Calculated properties

Compound, System, Theory, Remark, Calculated Eg (undoped host) [eV]
2H-stacked WSe₂ (P63/mmc) in which bromine substitutes for 1% of the selenium atoms (impurity density 3.2×10²⁰ cm⁻³), "ordered uncharged dopants in a bulk layered crystal, r2SCAN+rVV10-optimized lattice of the undoped material, spin-orbit effects ignored", r2SCAN on r2SCAN+rVV10 geometries, not checked against measurements, 1.136